DFT results

crystal, symmetry, system, functional, remark, result
monoclinic ZrO2, P21/c, "Sr on Zr's site next to a vacancy of O, charge -1, spin 1/2, on the O site with 3 Zr at a mean 2.09 Å, about C1 symmetry, nucleus: Zr with 6 O at 2.07 to 2.18 Å, with the most spin", HSE06 hybrid DFT, "hardly checked against measurements for such a metal; much of the isotropic part may be the PAW potential's error; the isotropic part is numerically unsure by about 3 MHz; the orbital term is left out, and may be large; the isotropic part lacks core polarization", principal ⁹¹Zr hyperfine value (smallest in size) -102 MHz; principal ⁹¹Zr hyperfine value (middle in size) -111 MHz; principal ⁹¹Zr hyperfine value (largest in size) -151 MHz
bare p(2×2) buckled-dimer (100) surface of silicon modified by adding 6.8 HBr per square nanometer, -, "recoil ejection of Br from the surface, kick along the outward normal to the Br atom, which has 1 Br-Si bond to the surface and is outermost, 1.18 nm² cell at 0 K, one trajectory after a recoil of 4.076 eV, the departing fragment being the kicked atoms with any ligands that hung on them, less any that have broken away", r2SCAN molecular dynamics, "may be off, as the trajectory didn't conserve energy well", force pulling the departing fragment back (at 583.79 fs) 0.21 eV/Å; force pulling the departing fragment back (at 823.59 fs) -0.62 eV/Å
single magnesium adatom supported on monolayer SnS2 in the 1T phase, -, reacted surface configurations included, HSE06+D3(BJ)//r2SCAN+rVV10, "the same calculation in r2SCAN+rVV10 missed its lab check; it reacts with the surface, and a lower structure may well be missing", binding energy against the free atom (positive if bound) 2.38 eV
"O adsorbed on clean Ag(111), coverage 6.9 nm⁻²", -, "reaction H2O(g) → O(surface) + H2(g), periodic surface cell, 0.86 nm² in area", rev-vdW-DF2//r2SCAN+rVV10, "r2SCAN+rVV10 missed its lab check; a rebuilt layer, which a real surface needn't reach", mean reaction energy (from zero up to this coverage) 1.93 eV